DFT-PBE gives a neutral Ge vacancy (next to 1 Ge and 3 Si) in Ge3Si5 (Amm2) (32-atom cell, Ge-rich) (remark: doubtful: it includes the strain energy of another functional's geometry) a formation energy E_f of 2.95 eV.
DFT (LDA) predicts that a neutral Pb-on-Ti antisite (site 1 of 2) in CaPbTi2O6 (P4mm) (40-atom cell, from the pure elements) has a formation energy E_f of 8.58 eV.
WC predicts that a neutral C vacancy (site 3 of 3) in Hf2Zr2C3 (R3m) (28-atom cell, from the pure elements) (remark: doubtful: it includes the strain energy of another functional's geometry) has a formation energy E_f of 1.97 eV.
SevenNet-0+D3(BJ) (machine-learned potential) gives a neutral interstitial O atom in w-BN (P6_3mc, hexagonal) (B-rich limit, 36-atom supercell) a formation energy E_f of 4.69 eV.
DFT-r2SCAN gives a neutral vacant Si site (site 2 of 3) in Si3C (Imm2, orthorhombic) (Si-rich limit, 40-atom supercell) a formation energy E_f of 1.57 eV.
DFT-r2SCAN gives a neutral vacant Au site in cubic Laves phase PbAu2 (Pb-rich limit, 24-atom supercell) a formation energy E_f of 0.56 eV.
PBE+D3(BJ) gives a neutral vacant S site (site 2 of 8) in Sn2ZrHfS8 (P3m1, trigonal) (pure-element reservoirs, 36-atom supercell) a formation energy E_f of 1.78 eV.
DFT-r2SCAN predicts that a neutral Co antisite on the Ce site in Co2CeSi2 (I4/mmm, tetragonal) (pure-element reservoirs, 25-atom supercell) has a formation energy E_f of 4.08 eV.
DFT-PBEsol predicts that a neutral Ga interstitial in L12 Ga3Lu (Lu-rich limit, 32-atom supercell) has a formation energy E_f of 1.76 eV.
SCC-DFTB (tight binding) predicts that the neutral vacancy (site 3 of 3) in open-framework Si (Si24) (pure-element reservoirs, 60-atom supercell) has a formation energy E_f of 3.89 eV.
DFT-r2SCAN predicts that a neutral H interstitial in epsilon-HfH2 (I4/mmm) (48-atom cell, H-rich) has a formation energy E_f of 0.65 eV.
DFT-PBEsol gives a neutral Al antisite on the Ga site (site 1 of 2) in AlGaIn2N4 (P3m1, trigonal) (pure-element reservoirs, 48-atom supercell) a formation energy E_f of -1.64 eV.
DFT-PBEsol gives a neutral vacant C site (next to 2 Nb and 3 Ta) in NbTaC2 (P-6m2, hexagonal) (pure-element reservoirs, 32-atom supercell) (remark: doubtful) a formation energy E_f of 1.69 eV.
SevenNet-l3i5+D3(BJ) (machine-learned potential) gives a neutral interstitial O atom in AlInN2 (I-42d, tetragonal) (pure-element reservoirs, 32-atom supercell) a formation energy E_f of 1.02 eV.
DFT-PBE predicts that a neutral vacant N site (site 1 of 2) in β-Si3N4 (P6_3/m, hexagonal) (Si-rich limit, 28-atom supercell) (remark: doubtful) has a formation energy E_f of 3.66 eV.
DFT-PBE gives a neutral vacant Re site in Re2Na2AsP (P4mm, tetragonal) (+3% biaxial (001) strain, 24-atom supercell, elemental reference states) a formation energy E_f of -0.28 eV.